Simulation summary

monoclinic ZrHfCo$_4$Si$_4$ (C2/m), uniaxial strain ε = +1% along [100]; MACE-MPA-0 (machine-learned potential); strain energy per atom: 0.870 meV per atom; uniaxial tensile stress (negative in compression): 2.044 GPa
hexagonal WO$_3$ (P6/mmm), uniaxial ε_[1$\bar{1}$00] = +3%, ε$_⊥$ = 0; PET-OMAD-S (machine-learned potential); strain energy per atom: 15.04 meV per atom; uniaxial tensile stress (negative in compression): 10.51 GPa
trigonal Cu$_3$Ni$_4$Co$_3$ (P3m1), -3% (0001) biaxial strain; PET-OMat-S (machine-learned potential); strain energy per atom: 26.31 meV per atom; average in-plane stress (tensile positive): -13.50 GPa
NbWO5 (Amm2), +1.2% biaxial strain in the (001) plane; SevenNet-0 (machine-learned potential); strain energy per atom: 4.966 meV per atom; average in-plane stress (tensile positive): 4.569 GPa
orthorhombic Ge$_3$SiO$_8$ (Cmmm), (001) biaxial strain, ε$_∥$ = +3%, ε$_⊥$ = 0; DFT-PBEsol; strain energy per atom: 21.28 meV per atom; average in-plane stress (tensile positive): 11.89 GPa
trigonal PtK$_2$C$_2$ (P$\bar{3}$m1), -2% (0001) biaxial strain; PET-OMat-S+D3(BJ) (machine-learned potential); strain energy per atom: 3.964 meV per atom; average in-plane stress (tensile positive): -1.412 GPa
IrCoSi2 (P21), +2% uniaxial strain along [100], other dimensions held; DFT-PBEsol; strain energy per atom: 4.986 meV per atom; uniaxial tensile stress (negative in compression): 6.571 GPa
KCoNiIn9 (P-6m2), -2.4% biaxial strain in the (10-10) plane; DFT-PBEsol; strain energy per atom: 8.872 meV per atom; average in-plane stress (tensile positive): -2.451 GPa
orthorhombic In$_5$P$_4$As (Imm2), uniaxial strain ε = +3% along [010]; DFT-PBE; strain energy per atom: 5.784 meV per atom; uniaxial tensile stress (negative in compression): 2.254 GPa
orthorhombic NiSi (Pmmn), +0.75% (001) biaxial strain; PET-OMat-S (machine-learned potential); strain energy per atom: 1.204 meV per atom; average in-plane stress (tensile positive): 2.192 GPa
rhombohedral HgCdAsBr (R3m), uniaxial strain ε = -1.2% along [0001]; PET-OMat-S+D3(BJ) (machine-learned potential); strain energy per atom: 0.562 meV per atom; uniaxial tensile stress (negative in compression): -0.490 GPa
spinel Co$_3$S$_4$, (110) biaxial strain, ε$_∥$ = +1.5%, ε$_⊥$ = 0; DFT-PBE (remark: doubtful); strain energy per atom: 5.556 meV per atom